First-principles data

With transition-state theory on optB88-vdW//r2SCAN+rVV10, we obtain for the reaction MoCl5 → MoCl4* + Cl* at a full inhibitor layer of acetylacetone (enol) (bound by Hacac → C5H7O2* + ½ H2; 2.7 per nm²), less one molecule per cell, on bare W(110) slab (in-plane cell area 1.48 nm², pressure of the gas 10 Pa) (remark: not checked against measurements; from a constrained structure, not a true saddle; its electronic state is in doubt; other bonds change too; the product can fall back, so it assumes a further step that takes 1 s; with estimated vibrations) a common logarithm of the net per-site reaction rate in s⁻¹ at 250 °C, competition from other reactions ignored of -0.9, a common logarithm of the net per-site reaction rate in s⁻¹ at 400 °C, competition from other reactions ignored of -0.5 and a common logarithm of the net per-site reaction rate in s⁻¹ at 550 °C, competition from other reactions ignored of -0.2.